DFT results

| formula | system | method | remark | reaction energy (electronic) [eV] | reaction free energy at 200 °C with each gas at 1 bar [eV] | reaction free energy at 300 °C with each gas at 1 bar [eV] | reaction free energy at 400 °C with each gas at 1 bar [eV] |
|---|---|---|---|---|---|---|---|
| reaction Ru(acac)2(CO)2(g) + 2 H2(g) → Ru(s) + 9/2 C2H4(g) + 3 CO2(g) | acac: acetylacetonate | rev-vdW-DF2 | this method missed its lab check, putting depositions too far uphill | 2.13 | -1.35 | -2.06 | -2.76 |
| the reaction MoI4(g) + 2 HCHO(g) → Mo(s) + 2 CO(g) + 4 HI(g) | - | r2SCAN+rVV10//rev-vdW-DF2 | this method missed its lab check, putting depositions too far uphill | 2.27 | 0.00 | -0.38 | -0.76 |